| compound | system | functional | remark | result |
|---|---|---|---|---|
| CH3OH/Ir(100) | - | RPBE//rev-vdW-DF2 | the same calculation in rev-vdW-DF2 missed its lab check | adsorption energy (negative if bound) -0.13 eV; formation energy (against CH4(g), H2O(g) and H2(g)) 1.16 eV |
| ZrCl4 adsorbed on fluorinated α-Al2O3(1-102) with 8.2 terminal F and 8.2 bridging F per nm² | adsorbed as the whole molecule, 0.82 per square nanometre | HSE06-D3//r²SCAN+rVV10 | not checked against measurements; partly dissociated, with a bond stretched by over 18%; the surface is metastable, as it has a lower form; a bond of the surface opens | adsorption energy (negative if bound) -1.94 eV |
| trisilylamine adsorbed on bare monoclinic HfO2(001) | coverage 0.95 per nm², intact | ωB97M-V//r²SCAN+rVV10 | not checked against measurements; the surface is metastable, as it has a lower form; at best metastable, as a reacted form is lower in r2SCAN+rVV10; a bond of the surface opens | adsorption energy (negative if bound) -1.98 eV |
| Pt(MeCp)Me3 adsorbed on fluorinated bixbyite Y2O3(111), with 3.1 bridging F per nm² | adsorbed as the whole molecule, 0.52 per square nanometre | RPBE-D3//r²SCAN+rVV10 | not checked against measurements | adsorption energy (negative if bound) -1.09 eV |
| Mo(C6H6)2 adsorbate on a tetragonal MoSi2(112) slab with Si termination and a pre-existing H adlayer of 4.8 atoms nm⁻² | 1.65 nm² surface supercell | rev-vdW-DF2 | this method missed its lab check on clean surfaces | adsorption energy (negative if bound) -1.11 eV; change in adsorption energy from the clean surface (positive if weaker) -0.07 eV |
| CHCCHO/Rh(100) | - | r²SCAN+rVV10//rev-vdW-DF2 | the same calculation in rev-vdW-DF2 missed its lab check | adsorption energy (negative if bound) -4.59 eV; formation energy (against CH4(g), H2O(g) and H2(g)) 3.07 eV |
| SiH3(NMe2) adsorbed on bare Si(111), with adatoms and rest atoms (2×2) | adsorbed as the whole molecule, 0.65 per square nanometre | ωB97M-V//r²SCAN+rVV10 | the same calculation in r2SCAN+rVV10 missed its lab check; at best metastable, as a reacted form is lower in r2SCAN+rVV10 | adsorption energy (negative if bound) -1.50 eV |
| TaBr5 adsorbed on the Si-terminated TaSi2(10-12) surface pre-covered by 13.8 H nm⁻² | 1.53 nm² surface supercell | optB88-vdW//rev-vdW-DF2 | the same calculation in rev-vdW-DF2 missed its lab check on clean surfaces; it may split as it lands | adsorption energy (negative if bound) -1.25 eV |